First-principles data

At the PBEsol level, V2AlN in P63/mmc shows a bulk modulus K of 189 GPa.

According to r2SCAN+rVV10, Sc4Te5S in C2/m has a bulk modulus K of 43 GPa.